1. vacuum-separated ZrO2 (100) slab containing 6 cation layers and constructed from the monoclinic structure (space group P21/c), each face with 1 extra O in peroxide form per 28 Å² surface cell: HSE06 on r2SCAN+rVV10 geometries (remark: not checked against measurements) surface formation energy (mean of both faces, relative to the crystal and free O2 at 0 K) 2.0 J/m^2, relative energy ΔE taking the bulk m-phase (P21/c) and isolated O2 at 0 K as zero 565.5 meV per cation, energy to add oxygen from O2 to the adsorbate-free film as peroxide, per added atom (negative if downhill) 0.585 eV, vacuum-level difference ΔE_vac between the two sides (absolute value) 0.00 eV, IE shift vs. bare film (from bulk E_v, avg. of both faces) 0.12 eV
2. isolated HfO2(111) slab of 5 cation planes built from the cubic P-43m phase, at -4.5% biaxial strain, bare, held to its symmetry: LDA on r2SCAN+rVV10 geometries (remark: not checked against measurements; keeps its phase only while its symmetry is held) surface formation energy (mean of both faces, relative to the equally strained crystal) 1.0 J/m^2, energy relative to the unstrained bulk monoclinic (P21/c) phase 457.8 meV per cation, vacuum-level shift on going from the negatively to the positively polarised face 0.34 eV
3. free-standing Hf0.5Zr0.5O2 slab (parent phase: polar orthorhombic Pca21, orientation: (010), cation layers: 8), [001] polar axis, Hf and Zr on alternating atomic planes, H2O adsorbed on both surfaces at 2 per 27 Å² each: r2SCAN+rVV10 (remark: this method missed its lab check) surface formation energy (mean of both faces, relative to the crystal and free H2O at 0 K) -0.1 J/m^2, mean H2O uptake energy per molecule, relative to the adsorbate-free film (negative if downhill) -1.905 eV